amorphous Si3N4 with 4.3 NH2 and 4.3 NH per nm², reaction C2H3O2* + H2O → AcOH + OH* at a full inhibitor layer of acetic acid (bound by AcOH + NH2* → C2H3O2* + NH3; 4.3 per nm²), 1.16 nm² cell, gas at 10 Pa by transition-state theory on r2SCAN+rVV10 (remark: this method missed its lab check on layers' densities and losses; its edge-sharing tetrahedra may be unusually reactive; one patch of a glass that a learned potential made; the slab has a lower form) => activation energy from the local Arrhenius slope for gaseous product desorption at 250 °C 0.80 eV, log10 of the pre-exponential factor for product desorption in s⁻¹ at 250 °C 17.6, common logarithm of k_des in s⁻¹ for the volatile product at 250 °C 9.9
amorphous SiO2 with 4.1×10¹⁴ OH/cm², reaction C5H9O2* + H* → tBuCOOH at a full inhibitor layer of pivalic acid (bound by tBuCOOH + OH* → C5H9O2* + H2O; 2.8 per nm²), 1.45 nm² surface unit cell by transition-state theory on r2SCAN+rVV10 (remark: this method missed its lab check on layers' densities and losses; one patch of a glass that a learned potential made; the slab has a lower form; with estimated vibrations) => activation energy from the local Arrhenius slope for gaseous product desorption at 250 °C 0.73 eV, log10 of the pre-exponential factor for product desorption in s⁻¹ at 250 °C 16.9, common logarithm of k_des in s⁻¹ for the volatile product at 250 °C 9.9
amorphous TiO2 with 4.1×10¹⁴ OH/cm², reaction OH* + Hacac → acac* + H2O (Hacac = acetylacetone (enol)), 1.46 nm² supercell, gas pressure 10 Pa by transition-state theory on ωB97M-V//r2SCAN+rVV10 (remark: not checked against measurements; one patch of a glass that a learned potential made; with estimated vibrations) => activation energy from the local Arrhenius slope for gaseous product desorption at 250 °C 1.16 eV, common logarithm of k_des in s⁻¹ for the volatile product at 250 °C 5.1
w-CoO(0001) with a bridging OH density of 5.7 × 10¹⁴ cm⁻² (Co native oxide model), reaction OH* + aniline → NHPh* + H2O, 1.40 nm² supercell, gas pressure 10 Pa by transition-state theory on optB88-vdW//r2SCAN+rVV10 (remark: not checked against measurements; this method nearly closes the oxide's gap) => activation energy from the local Arrhenius slope for gaseous product desorption at 250 °C 0.70 eV, common logarithm of k_des in s⁻¹ for the volatile product at 250 °C 9.8
amorphous HfO2 with 6.7 OH per nm², reaction O-H* + Hf(MeCp)2Me2 → O-Hf(MeCp)2Me* + CH4 (Hf(MeCp)2Me2 = dimethylbis(methylcyclopentadienyl)hafnium) at a full inhibitor layer of (dimethylamino)trimethylsilane (bound by SiMe3(NMe2) + H* → SiC3H9* + C2H7N; 2.5 per nm²), 1.19 nm² cell, gas at 10 Pa by transition-state theory on ωB97M-V//r2SCAN+rVV10 (remark: not checked against measurements; a surface atom is drawn up, over an unknown barrier; one patch of a glass that a learned potential made; with estimated vibrations) => activation energy from the local Arrhenius slope for gaseous product desorption at 250 °C 0.15 eV, common logarithm of k_des in s⁻¹ for the volatile product at 250 °C 11.5
hydroxylated m-ZrO2(-111) with 4.5 bridging OH/nm², reaction C3H9OSi* + H2 → C3H10OSi + H* at a full inhibitor layer of (dimethylamino)trimethylsilane (bound by SiMe3(NMe2) + H* → SiC3H9* + C2H7N; 3.0 per nm²), 1.33 nm² supercell, gas pressure 10 Pa by transition-state theory on r2SCAN+rVV10 (remark: this method missed its lab check on layers' densities and losses) => activation energy from the local Arrhenius slope for gaseous product desorption at 250 °C 1.00 eV, log10 of the pre-exponential factor for product desorption in s⁻¹ at 250 °C 18.0, common logarithm of k_des in s⁻¹ for the volatile product at 250 °C 8.4
amorphous Ta2O5 with 4.7×10¹⁴ OH/cm², reaction O-H* + Ru(EtCp)2 → O-Ru(EtCp)* + EtCpH (Ru(EtCp)2 = bis(ethylcyclopentadienyl)ruthenium) at a full inhibitor layer of trimethoxy(propyl)silane (bound by Si(nPr)(OMe)3 + H* → SiC5H13O2* + CH4O; 1.6 per nm²), less one molecule per cell,, 1.27 nm² supercell, gas pressure 10 Pa by transition-state theory on optB88-vdW//r2SCAN+rVV10 (remark: not checked against measurements; one patch of a glass that a learned potential made; the slab has a lower form; with estimated vibrations) => activation energy from the local Arrhenius slope for gaseous product desorption at 250 °C 2.06 eV, common logarithm of k_des in s⁻¹ for the volatile product at 250 °C -0.2